Computed values

[r²SCAN+rVV10] (ClO2)SbF6 [P2/c]: ΔE_f = -1.66 eV/atom
[r²SCAN] RuY4Ge8 [Pmm2]: Ge 4p orbital occupancy per atom = 2.7, germanium 4p band centre (filled states only, Fermi level at zero) = -2.77 eV
[r²SCAN] Pd8Bi2Sb [Immm]: average Pd Bader charge = -0.22 e, average Bi Bader charge = 0.58 e, average Sb Bader charge = 0.60 e
[HSE06] C14H18N4O4S2 [P-1]: computed bandgap energy = 3.21 eV
[r²SCAN] Cd3YbO4 [Cmmm]: R(450 nm) = 11 %, R(550 nm) = 8 %, R(633 nm) = 6 %, R(650 nm) = 5 %
[r²SCAN] Ti6KS8 [P-3]: partial DOS of Ti 3d states at E_F per eV and Ti atom = 0.97, partial DOS of S 3p states at E_F per eV and S atom = 0.069
[r²SCAN] Sc8CTe4S3 [R-3m]: optical absorption per unit volume of a small spherical particle in water between 400 and 700 nm = 16 μm²/μm³, optical absorption per unit volume of a small spherical particle in water between 700 and 1350 nm = 9.4 μm²/μm³
[r²SCAN+U] FeMgF4 [P-1]: net magnetization = 0.00 μB per atom